{"formula": "Mn-Co-Ga compound MnCoGa", "sg": "I4mm", "case": "(1 1 0) surface, film 6.3 angstroms in thickness", "xc": "DFT (PBEsol)", "WF [eV]": 4.95}
{"formula": "indium gold zirconium telluride InAuZrTe3", "sg": "Cmcm", "case": "(0 1 0) surface, film 14.9 angstroms in thickness", "xc": "DFT (PBEsol)", "WF [eV]": 4.04}
{"formula": "Nb-Mo-Ga compound Nb2MoGa2", "sg": "P4/mbm", "case": "neutral point defect O_i, cell size N_atoms = 30", "xc": "HSE12", "mean density of states in a window of roughly ±0.4 eV centred on E_F [states/eV per atom]": 0.283}
{"formula": "lead(II) telluride", "sg": "P6_3/mmc", "xc": "SevenNet-l3i5 (machine-learned potential)", "elastic stiffness c44 [GPa]": 33.43, "Hill-averaged Poisson ratio": 0.286, "v_L (polycrystal) [km s⁻¹]": 2.833, "v_t (polycrystal) [km s⁻¹]": 1.552, "elastic Debye temperature θ_D [K]": 156.8, "experimental value": "PbTe (Fm-3m): Poisson's ratio = 0.26, transverse speed of sound = 1.61 km/s (300 K, ultrasonic pulse-echo); PbTe (NaCl type, Fm-3m): longitudinal speed of sound = 2900 m/s; PbTe (phase not stated): Debye temperature = 136 K (100 K)"}
{"formula": "Mg2Zn2S3Te", "sg": "P3m1", "case": "neutral point defect F_i, 32 atoms per supercell, pure elements as reference", "xc": "DFT-LDA", "remark": "doubtful: it includes the strain energy of another functional's geometry", "defect formation energy [eV]": -4.30}
{"formula": "SnGe3Se3Te(11-20) surface", "sg": "R3m", "case": "film 4.0 angstroms in thickness", "xc": "DFT (PBEsol)", "conduction band minimum below the vacuum level [eV]": 3.97}
{"formula": "BaPt2Zn4", "sg": "P42/mnm", "xc": "MACE-MPA-0 (machine-learned potential)", "G_VRH [GPa]": 23.44, "Young's modulus (Voigt–Reuss–Hill average) [GPa]": 63.61, "elastic stiffness c11 [GPa]": 89.98, "elastic stiffness c12 [GPa]": 66.80, "elastic stiffness c13 [GPa]": 60.07, "elastic stiffness c33 [GPa]": 113.8}
{"formula": "strontium platinum silver germanide Sr2Pt3AgGe4", "sg": "C222", "case": "point defect Si_Ge (site 3 of 3), site fraction 1/12", "xc": "r2SCAN meta-GGA", "mean density of states in a window of roughly ±0.4 eV centred on E_F [states/eV per atom]": 0.424}